formula	space group	theory	states at the Fermi level [per eV per atom]
La6Ni6P17	I-43m	r2SCAN	0.21
Mn4CsS8	#166	r2SCAN+rVV10	0.29
Cr3WV2	#65	r2SCAN	0.73
CaRu4B4	P42/nmc	r2SCAN	0.79